Compound; Method; Remark; Activation barrier from the adsorbed reactant [eV]; Energy of the transition state relative to the gas-phase reactant [eV]
H2O(ads) → OH(ads) + H(ads) on the Pt(111) surface; r2SCAN+rVV10//rev-vdW-DF2; the same calculation in rev-vdW-DF2 missed its lab check; 0.90; 0.35